{"compound": "interstitial Co in amorphous GeS₂", "system": "net charge 0, mean of per-cell minimum-energy sites", "method": "HSE06 on r2SCAN geometries", "remark": "not checked against measurements; a learned potential made the glass; the guest binds to a flaw of the glass in some cells", "solution energy (against a free Co atom) [eV]": -4.26}
{"compound": "gaseous AlMe2(OCH2CF3)", "system": "name: dimethyl(2,2,2-trifluoroethoxo)aluminium", "method": "G0W0@ωB97X-D3(BJ)//ωB97X-D3(BJ)", "remark": "not checked against measurements", "binding energy of occupied level 20 (counted from the highest, with levels of like energy grouped) [eV]": 40.9}
{"compound": "clean (100) surface of MgO", "system": "C atom (bonded to O and Mo; one of 5 alike) of intact adsorbed Mo(CO)6, θ = 0.71 nm⁻²", "method": "PBEsol ΔSCF on r2SCAN+rVV10 geometries", "remark": "its lab check passed, but had no case like this; a bond of the surface opens; less sure, as electrons probably drifted into a level that the hole pulls down", "core-level C 1s binding energy (from the vacuum level of the adsorbate-free surface, calibrated to one measured line) [eV]": 291.13}
{"compound": "2H-aluminum nitride", "system": "Zr-Mg pair (Zr(Al)–Mg(Al)), charge -1, spin 1/2, about Cs symmetry, nucleus: Al with 4 N at 1.83 to 1.90 Å, 3.13 Å from the atom with the most spin, mean of 2 alike", "method": "r2SCAN on HSE06 geometries", "quadrupole coupling eQVzz/h of ²⁷Al [MHz]": 3.52, "net spin on the atom (in its Voronoi cell) [electrons]": 0.007}
{"compound": "amorphous ternary oxide containing indium and zinc in a mole ratio of 1 to 3", "system": "O atom (bonded to 1 In and 3 Zn; 2.90 Å from the defect) at an O vacancy (charge 0; the missing O was bonded to 2 In and 1 Zn; nearest metals Zn at 1.2 Å, In at 1.9 Å, In at 2.1 Å, Zn at 3.2 Å and Zn at 3.4 Å)", "method": "r2SCAN", "remark": "such values missed their lab check; a learned potential made the glass; the sign means little, as η is near 1", "quadrupole coupling C_Q of ¹⁷O [MHz]": -1.16, "field-gradient asymmetry η": 0.91}
{"compound": "β-Si3N4(0001) with 6.0 NH2 and 6.0 NH per nm²", "system": "gain peak (mostly the N-H stretch of hydrogen-bonded NH bonded to two Si) in the infrared difference spectrum (after less before, reacting groups only, field normal to the surface, 20 cm-1 line width) of the step N-H* + HfI4 → N-HfI3* + HI, 1.5 nm² cell", "method": "r2SCAN+rVV10", "remark": "such values missed their lab check in r2SCAN+rVV10; the product may have lower forms", "harmonic wavenumber [cm-1]": 3105}
{"compound": "the reaction HCOOH* → COOH* + H* on Rh(211) precovered with 1.7 (MeCp) per nm²", "system": "1.78 nm² cell", "method": "r2SCAN+rVV10//rev-vdW-DF2", "remark": "the same calculation in rev-vdW-DF2 missed its lab check on clean surfaces' barriers; the layer has a lower arrangement that the search missed; any barrier to entering the layer is left out; no saddle, as the path falls straight to the products; the slab's lower magnetic state isn't used; the top lies below the separated reactants or products", "energy of the proposed path's top relative to the gas-phase reactant [eV]": -1.22}
{"compound": "beta-gallium(III) oxide", "system": "Zn-Mg pair (Zn(Ga)–Mg(Ga)), charge -1, spin 1/2, on the Ga site with 4 O at a mean 1.84 Å and the Ga site with 6 O at a mean 2.00 Å, about C1 symmetry, nucleus: Ga with 4 O at 1.81 to 1.88 Å, 1.88 Å from the atom with the most spin", "method": "DD-PBE0 on HSE06 geometries", "remark": "the isotropic part lacks core polarization", "isotropic ⁶⁹Ga hyperfine coupling a [MHz]": -77.6, "axial ⁶⁹Ga hyperfine coupling b (A∥ = a + 2b) [MHz]": -1.35}
{"compound": "orthorhombic Pca2_1 HfO₂ with Y and Ge on 12.5% and 6.25% of the cation sites and compensating V_O on 3.12% of the O sites", "system": "at zero stress, single quasirandom Hf₂₆Y₄Ge₂O₆₂ supercell without domain walls, tensor axes: 1 long axis, 3 along P (P = 0 in fluorite)", "method": "PBEsol", "remark": "not checked against measurements", "elastic constant C44 [GPa]": 55, "elastic constant C55 [GPa]": 63, "elastic constant C66 [GPa]": 93}
{"compound": "zinc-blende gallium antimonide", "system": "Cr atom occupying a Ga lattice site (Cr(Ga)), overall spin moment 3 μB when the defect charge is 0, 4 μB when it is -1", "method": "r2SCAN", "remark": "may be a broken-symmetry spin state; this method missed its lab check", "transition level above valence band (0/-1) [eV]": 0.29, "transition level below conduction band (0/-1) [eV]": 0.13}
{"compound": "hydroxylated α-cristobalite SiO₂(101) (single silanols, 4.9 OH/nm²)", "system": "band of the bend of OH bonded to Hf and Ta (mixed with the Hf-O stretch of O bonded to Hf and Ta; the lower in wavenumber of 2 such; one mode per cell) at the reacting site after the step Ta-O-H* + HfCl4 → Ta-O-HfCl3* + HCl (earlier: TaCl5 binds at O-H and loses Cl as HCl, then H2O replaces the grafted group's Cl with OH, releasing HCl (four times)), 1.6 nm² surface cell", "method": "PBEsol", "remark": "such values missed their lab check in r2SCAN+rVV10; the product may have lower forms", "harmonic wavenumber [cm-1]": 534}
{"compound": "monoclinic hafnia", "system": "H-Nb pair (Hᵢ–Nb(Hf)), global-minimum configuration found for each charge state", "method": "r2SCAN", "remark": "not checked against measurements", "transition level above valence band (+1/0) [eV]": 2.58, "pressure coefficient of the transition level's height above the valence band (+1/0) [meV/GPa]": 0, "pressure coefficient of the transition level's depth below the conduction band (+1/0) [meV/GPa]": 6}